Simulation summary

formula & symmetry & system & method & result \\
\hline
Al₂In₂N₂PAs & P1 & - & GGA-PBEsol & largest normal-mode wavenumber at the simulation cell's Brillouin-zone center 674.4 cm^-1; mixing energy relative to In₄N₂PAs and Al₄N₂PAs in the I-4 structure -12.37 meV per atom \\
wurtzite gallium monoarsenide & - & - & GGA-PBEsol & largest normal-mode wavenumber at the simulation cell's Brillouin-zone center 264.2 cm^-1 \\
InGa3NP2As & Pmm2 & - & r²SCAN & largest normal-mode wavenumber at the simulation cell's Brillouin-zone center 555.6 cm^-1; mixing energy relative to In₄NP₂As and Ga₄NP₂As in the Pmm2 structure -28.90 meV per atom \\
ordered Mg₀.₂Hg₀.₈O & I-4 & - & GGA-PBEsol & largest normal-mode wavenumber at the simulation cell's Brillouin-zone center 498.0 cm^-1 \\
FeTaO4 & I-4m2 & -1.2% biaxial strain in the (001) plane & HSE06 & largest normal-mode wavenumber at the simulation cell's Brillouin-zone center 978.5 cm^-1; E(ε) − E(0) 3.641 meV per atom; average in-plane stress (σxx + σyy)/2 (tensile > 0) -3.943 GPa \\
ordered Si₀.₅Sn₀.₅ & C2/c & - & PET-OMAD-S (machine-learned potential) & largest normal-mode wavenumber at the simulation cell's Brillouin-zone center 466.9 cm^-1 \\
SrCaCd₄Se₆ & C2 & - & r²SCAN & largest normal-mode wavenumber at the simulation cell's Brillouin-zone center 206.3 cm^-1 \\
RbCrTe2 & R3m & - & PET-OMat-S (machine-learned potential) & largest normal-mode wavenumber at the simulation cell's Brillouin-zone center 216.9 cm^-1 \\
KHg₂GaSe₄ & I-4 & - & HSE06 & largest normal-mode wavenumber at the simulation cell's Brillouin-zone center 225.9 cm^-1 \\
Rb2ZnSe2 & Ibam & - & HSE06 & largest normal-mode wavenumber at the simulation cell's Brillouin-zone center 215.1 cm^-1 \\
ScOBr & C2/m & - & MACE-MPA-0+D3(BJ) (machine-learned potential) & largest normal-mode wavenumber at the simulation cell's Brillouin-zone center 575.1 cm^-1 \\
RbMgAsBrCl5 & P1 & - & r²SCAN & largest normal-mode wavenumber at the simulation cell's Brillouin-zone center 311.7 cm^-1; mixing energy relative to RbMgAsCl₆ and RbMgAsBr₆ in the P312 structure -1.076 meV per atom \\
LuScS₂Cl₂ & Pmm2 & - & rVV10 & largest normal-mode wavenumber at the simulation cell's Brillouin-zone center 346.9 cm^-1 \\
In₂Ga₂AsP₃ & R3m & - & GGA-PBEsol & largest normal-mode wavenumber at the simulation cell's Brillouin-zone center 457.7 cm^-1; mixing energy relative to InGaP₂ and InGaAs₂ in the R-3m structure 2.462 meV per atom \\
MgCdZn₂Se₂S₂ & C2 & - & HSE06 & largest normal-mode wavenumber at the simulation cell's Brillouin-zone center 349.6 cm^-1; mixing energy relative to MgCdZn₂Se₄ and MgCdZn₂S₄ in the I-42m structure 4.553 meV per atom \\
niobia (Nb₂O₅) & P-1 & lattice fixed to that of V₂O₅ & PET-OMAD-S+D3(BJ) (machine-learned potential) & largest normal-mode wavenumber at the simulation cell's Brillouin-zone center 1030 cm^-1 \\
RbMgBi & P4/nmm & - & MACE-MPA-0 (machine-learned potential) & largest normal-mode wavenumber at the simulation cell's Brillouin-zone center 215.3 cm^-1 \\
TiMn7Ge4 & C2/m & - & PET-OMat-S (machine-learned potential) & largest normal-mode wavenumber at the simulation cell's Brillouin-zone center 311.5 cm^-1 \\
SrPbBrCl₃ & Pmm2 & - & GGA-PBEsol & largest normal-mode wavenumber at the simulation cell's Brillouin-zone center 187.4 cm^-1 \\
Mn₂FeNi & Pmm2 & - & MEAM (force field) & largest normal-mode wavenumber at the simulation cell's Brillouin-zone center 249.8 cm^-1; mixing energy relative to MnFe and MnNi in the Pmmn structure -17.16 meV per atom \\
In₂SSe₂ & Cm & - & r²SCAN & largest normal-mode wavenumber at the simulation cell's Brillouin-zone center 345.0 cm^-1 \\
GaIn4As5 & Cm & - & GGA-PBEsol & largest normal-mode wavenumber at the simulation cell's Brillouin-zone center 242.7 cm^-1 \\
Ba₄SrAu₂S₂O₆ & C2/m & - & MACE-MPA-0 (machine-learned potential) & largest normal-mode wavenumber at the simulation cell's Brillouin-zone center 509.9 cm^-1 \\
La₄Zn₄Ge₂InSn & Imm2 & - & MACE-MPA-0 (machine-learned potential) & largest normal-mode wavenumber at the simulation cell's Brillouin-zone center 215.7 cm^-1 \\